Computed values

Crystal & Space group & Method & Bulk modulus [GPa] \\
\hline
rhombohedral LaPt$_6$B$_2$ & #166 & DFT (r2SCAN) & 192 \\
rhombohedral magnesium hexafluorostannate (MgSnF$_6$) & #148 & r2SCAN+rVV10 & 30 \\